DFT results

[DFT (r2SCAN)] orthorhombic K2PdRuO6 (Imma): density = 4.62 g/cm³, energy above competing phases = 139 meV/atom, cohesive energy = 3.98 eV/atom, states at Fermi level = 0.28 per eV per atom
[r2SCAN+rVV10] orthorhombic TlCuAu4S3 (Ibam): density = 10.15 g/cm³, cohesive energy = 3.59 eV/atom
[DFT-PBE] cubic TbRh2Zn (Fm-3m): density = 10.55 g/cm³, energy above competing phases = 28 meV/atom, states at Fermi level = 0.57 per eV per atom
[DFT-PBE] α-Al4SiC4: density = 2.98 g/cm³, cohesive energy = 5.59 eV/atom [measured: density 3.03 g/cm³ (hexagonal)]
[DFT (r2SCAN)] hexagonal GdMgAg (P-62m): density = 6.69 g/cm³, states at Fermi level = 0.76 per eV per atom
[r2SCAN+U] orthorhombic Mn2OCl2 (Fdd2): density = 3.40 g/cm³
[DFT (r2SCAN)] GdPdBi (F-43m): density = 10.31 g/cm³, energy above competing phases = -138 meV/atom, cohesive energy = 4.49 eV/atom
[DFT (r2SCAN)] tetragonal ordered MnTe0.75Se0.25 (I-42m): density = 4.78 g/cm³, cohesive energy = 3.45 eV/atom